SrB2S4 (space group Cc) by DFT (r2SCAN) => average partial charge on strontium by Bader partitioning 1.61 e, average partial charge on boron by Bader partitioning 1.71 e, average partial charge on sulfur by Bader partitioning -1.26 e
Mg2ZnGa8 (space group P4/mmm) by DFT (r2SCAN) => average partial charge on magnesium by Bader partitioning 1.58 e, average partial charge on zinc by Bader partitioning -0.02 e, average partial charge on gallium by Bader partitioning -0.39 e
La2RuCu3Sn4 (space group P-4m2) by DFT (r2SCAN) => average partial charge on lanthanum by Bader partitioning 1.53 e, average partial charge on ruthenium by Bader partitioning -0.80 e, average partial charge on copper by Bader partitioning -0.42 e, average partial charge on tin by Bader partitioning -0.24 e
K4RhIr3Se8 (space group R-3m) by DFT (r2SCAN) => average partial charge on potassium by Bader partitioning 0.78 e, average partial charge on rhodium by Bader partitioning 0.34 e, average partial charge on iridium by Bader partitioning 0.25 e, average partial charge on selenium by Bader partitioning -0.53 e
Ca9CdO10 (space group C2/m) by DFT (r2SCAN) => average partial charge on calcium by Bader partitioning 1.53 e, average partial charge on cadmium by Bader partitioning 1.16 e, average partial charge on oxygen by Bader partitioning -1.49 e
ScZrRu2 (space group Fm-3m) by DFT (r2SCAN) => average partial charge on scandium by Bader partitioning 1.52 e, average partial charge on zirconium by Bader partitioning 1.50 e, average partial charge on ruthenium by Bader partitioning -1.51 e
manganic fluoride (space group C2/c) by r2SCAN+U => average partial charge on manganese by Bader partitioning 2.09 e, average partial charge on fluorine by Bader partitioning -0.70 e
K6Co2O5 (space group P42/mnm) by r2SCAN+U => average partial charge on potassium by Bader partitioning 0.80 e, average partial charge on cobalt by Bader partitioning 1.01 e, average partial charge on oxygen by Bader partitioning -1.37 e
Tutton salt (NH4)2Be2NiF8·6H2O by r2SCAN+U+rVV10 => average partial charge on nitrogen by Bader partitioning -1.20 e, average partial charge on hydrogen by Bader partitioning 0.59 e, average partial charge on beryllium by Bader partitioning 1.78 e, average partial charge on nickel by Bader partitioning 1.42 e, average partial charge on oxygen by Bader partitioning -1.25 e, average partial charge on fluorine by Bader partitioning -0.87 e
calcium dichloride (space group Pbca) by DFT (r2SCAN) => average partial charge on calcium by Bader partitioning 1.63 e, average partial charge on chlorine by Bader partitioning -0.81 e
Y2MnNi3As4 (space group P-4m2) by DFT (r2SCAN) => average partial charge on yttrium by Bader partitioning 1.76 e, average partial charge on manganese by Bader partitioning 0.61 e, average partial charge on nickel by Bader partitioning -0.25 e, average partial charge on arsenic by Bader partitioning -0.85 e
LaPdAlSi2 (space group I-4m2) by DFT (r2SCAN) => average partial charge on lanthanum by Bader partitioning 1.44 e, average partial charge on palladium by Bader partitioning -0.94 e, average partial charge on aluminum by Bader partitioning 1.76 e, average partial charge on silicon by Bader partitioning -1.13 e
CaAuSi (space group P63/mmc) by DFT (r2SCAN) => average partial charge on calcium by Bader partitioning 1.46 e, average partial charge on gold by Bader partitioning -1.46 e, average partial charge on silicon by Bader partitioning 0.00 e
C16H12Ca3N2O16 (space group P-1) by r2SCAN+rVV10 => average partial charge on calcium by Bader partitioning 1.67 e, average partial charge on carbon by Bader partitioning 0.79 e, average partial charge on oxygen by Bader partitioning -1.29 e, average partial charge on nitrogen by Bader partitioning -1.35 e, average partial charge on hydrogen by Bader partitioning 0.47 e
Ca3HgBr8 (space group R-3m) by r2SCAN+rVV10 => average partial charge on calcium by Bader partitioning 1.56 e, average partial charge on mercury by Bader partitioning 0.78 e, average partial charge on bromine by Bader partitioning -0.68 e
Na2InPuTe4 (space group P2/m) by r2SCAN+rVV10 => average partial charge on sodium by Bader partitioning 0.85 e, average partial charge on indium by Bader partitioning 0.95 e, average partial charge on plutonium by Bader partitioning 1.61 e, average partial charge on tellurium by Bader partitioning -1.06 e